{"formula": "pristine W(110)", "case": "ordered monolayer of the thiol C8H18S (R-SH → RS* + ½ H2, R = octyl), molecules packed at 3.54 per nm², 1 to a cell", "xc": "optB88-vdW on rev-vdW-DF2 geometries", "remark": "this kind of calculation missed its lab check; such changes were mostly too negative; noisy by about 0.05 eV", "work function change upon coating [eV]": -2.09}
{"formula": "wurtzite AlN", "case": "Zn dopant on an Al site, in the q = -1 charge state", "xc": "r2SCAN + T-matrix", "remark": "not checked against measurements; the defect's scattering is probably a little low; a weak resonance can come from the cell's size", "phonon frequency at the scattering resonance [THz]": 4.8}
{"formula": "a free-standing (110) film of 8 cation layers cut from monoclinic (P21/c) HfO2", "case": "with 4 H2O taken up on each face per 38 Å² cell", "xc": "one-shot HSE06 on r2SCAN+rVV10 orbitals and geometries", "remark": "not checked against measurements; some molecules are loosely bound and turn easily; sensitive to the arrangement of H", "change in ionization potential relative to the bare film (from the bulk VBM, averaged over both surfaces) [eV]": 0.49}
{"formula": "gaseous Si(CH2tBu)Cl3⁺", "case": "doublet, cation of: trichloro(neopentyl)silane", "xc": "ωB97X-D3(BJ)", "Si–C distance (center to ligand) [Å]": 2.029, "Si–Cl distance (center to ligand) [Å]": 1.995, "minimum C-Si-Cl angle [deg]": 101, "largest C–Si–Cl bond angle [deg]": 109, "Cl-Si-Cl bond angle [deg]": 113}
{"formula": "gaseous RhClBr2", "case": "name: dibromochlororhodium", "xc": "PBE0-D3(BJ)//ωB97X-D3(BJ)", "remark": "not checked against measurements; a ground state's spin is unsure", "vertical ionization potential [eV]": 9.49, "vertical electron affinity [eV]": 3.00, "adiabatic EA [eV]": 4.09}
{"formula": "c-Si", "case": "B–C complex (B_Si–C_i), charge 0, C2v symmetry, local vibrational mode: the 4th highest of 4", "xc": "r²SCAN", "wave number within the harmonic approximation [cm⁻¹]": 528, "vibrational frequency in the harmonic approximation with the defect's C labelled as ¹³C rather than ¹²C [cm⁻¹]": 525, "ω_harm (defect B: ¹¹B → ¹⁰B) [cm⁻¹]": 533}
{"formula": "gaseous Zr(OMe)2", "case": "name: dimethoxozirconium", "xc": "ωB97M-V//ωB97X-D3(BJ)", "remark": "a ground state's spin is unsure; spin-contaminated", "spin multiplicity of the ground state": 1}
{"formula": "non-crystalline In-Ga oxide of metal composition In:Ga = 3:1", "case": "In atom (bonded to 6 O at 2.09 to 2.33 Å), quenched, defect-free, sample ID 1", "xc": "r²SCAN", "remark": "such values missed their lab check, which had only other elements; a learned potential made the glass; the sign means little, as η is near 1", "¹¹⁵In NQCC (C_Q) [MHz]": 220, "ηQ": 0.97}